Task: estimate the r²SCAN+rVV10 result for NbSbO4 (Pna21).
Answer: magnetization M 0.00 μ_B/atom

Q: What does r²SCAN+U give for Na3W4O13 (I4/mmm)?
A: The magnetization M is 0.00 μ_B/atom.